DFT results

1. adsorbed H2O on the clean (001) surface of C54-TiSi2, associative (non-dissociative) adsorption at 0.64 nm⁻²: rev-vdW-DF2 (remark: not checked against measurements; the thin slab distorts; the surface is metastable, as it has a lower form) E_ads (negative for stable adsorption) -0.93 eV
2. gaseous Ti(iPr)(OMe)3, name: isopropyltrimethoxotitanium: B2GP-PLYP-D3(BJ)//ωB97X-D3(BJ) (remark: not checked against measurements) ionization energy without geometry relaxation 8.00 eV, adiabatic ionization energy (AIE) 7.17 eV, EA_adiab 0.08 eV, vertical electron detachment energy of the anion 0.87 eV
3. Ag (space group Fm-3m), F trapped at a vacancy: RPBE on rescaled r2SCAN geometries (remark: not checked against measurements; it has a very soft mode at the vacancy, so its vibrations are rough) common logarithm of the vacancy content per matrix atom that puts half of the F in F–vacancy complexes at 100 °C -17.6, common logarithm of the vacancy content per matrix atom that puts half of the F in F–vacancy complexes at 400 °C -10.9, common logarithm of the vacancy content per matrix atom that puts half of the F in F–vacancy complexes at 800 °C -7.8
4. NaCl-type MgO with 2 Be substituted for Mg per 16 formula units, lowest arrangement found, stress-free, space group Cc, pseudocubic axes a ≤ b ≤ c, single domain at 0 K and fixed strain: DFT-PBEsol (remark: the same calculation in r2SCAN+rVV10 missed its lab check; r2SCAN+rVV10 misses the rise in permittivity seen in real (Be,Mg)O films) ⟨εs⟩ 10.2, static dielectric tensor component εaa 10.2, static κ along the b axis 10.3, static permittivity εc 10.1